First-principles data

* rhombohedral LaYO3 (#148): r2SCAN meta-GGA bulk modulus 126 GPa
* tetragonal Zr3RuLiZn (#139): DFT (PBEsol) bulk modulus 115 GPa
* tetragonal BaMg2AgZn (#107): PET-MAD-S 1.6 (machine-learned potential) bulk modulus 37 GPa
* cubic Al4SbP3 (#215): r2SCAN meta-GGA bulk modulus 79 GPa
* monoclinic ScSbSe3 (#11): PET-OMAD-S+D3(BJ) (machine-learned potential) bulk modulus 36 GPa
* Zr6CN2 (P-31m): MACE-MPA-0 (machine-learned potential) (remark: doubtful: the cell is unstable against strain in DFT) bulk modulus 131 GPa
* CaTiIrGa (F-43m): r2SCAN meta-GGA bulk modulus 133 GPa
* AgZn2GaTe4 (Pm): DFT (PBEsol) bulk modulus 47 GPa
* monoclinic Ni2AuAgSn4 (#12): MACE-MPA-0 (machine-learned potential) bulk modulus 78 GPa
* monoclinic Cs2PbSbH (#11): PET-MAD-S 1.6 (machine-learned potential) bulk modulus 14 GPa
* rhombohedral Ca4Pt3 (#166): DFT (PBEsol) bulk modulus 61 GPa
* monoclinic ZnHgSe2 (#8): Stillinger-Weber (force field) bulk modulus 58 GPa
* Rb4PtAsP (C2/m): MACE-MPA-0 (machine-learned potential) bulk modulus 15 GPa
* tetragonal Pd4Ag5 (#139): PET-OMAD-S (machine-learned potential) bulk modulus 145 GPa
* tetragonal Cu2InAlS4 (#121): DFT (PBEsol) bulk modulus 84 GPa
* trigonal RbK5P2 (#156): PET-OMAD-S (machine-learned potential) bulk modulus 14 GPa
* La4PdRh3 (Cm): MACE-MPA-0 (machine-learned potential) bulk modulus 70 GPa
* orthorhombic La3Au2 (#69): DFT (PBEsol) bulk modulus 51 GPa
* monoclinic Pt4AuSn (#11): SevenNet-l3i5 (machine-learned potential) bulk modulus 187 GPa
* hexagonal Ta2Co3Sn (#194): PET-OMat-S (machine-learned potential) bulk modulus 195 GPa
* tetragonal Sc3AuIn2 (#123): PET-MAD-S 1.6 (machine-learned potential) bulk modulus 68 GPa
* cubic CrRuIrGa (#216): r2SCAN meta-GGA (remark: not the ground state) bulk modulus 251 GPa
* CaMgLa4Se2S4 (Pm): PET-OMat-S (machine-learned potential) bulk modulus 65 GPa
* orthorhombic V2CrRh5 (#38): r2SCAN meta-GGA (remark: not the ground state) bulk modulus 245 GPa